When a neutral platinum-on-aluminum antisite defect (PtAl) in AlPt5Si in P4/mmm (supercell size: 28 atoms, reference: pure elements) is calculated with DFT-HSE06 (remark: doubtful: it includes the strain energy of another functional's geometry), the formation energy is 3.70 eV.

When a neutral interstitial hydrogen atom (H_i) in ScSeS in C2/m (supercell size: 36 atoms, reference: pure elements) is calculated with r²SCAN+SOC (remark: doubtful: it includes the strain energy of another functional's geometry), the formation energy is 1.13 eV.

We ran DFT-PBEsol on a neutral interstitial argon atom (Ar_i) in ZnZrY in Cmcm (supercell size: 36 atoms, reference: pure elements) and found that its formation energy is 4.74 eV.

When a neutral iron-on-gold antisite defect (FeAu) in Ga2AuRh4Fe in P4/mmm (supercell size: 32 atoms, reference: pure elements) is calculated with WC (remark: doubtful: it includes the strain energy of another functional's geometry), the formation energy is -0.60 eV.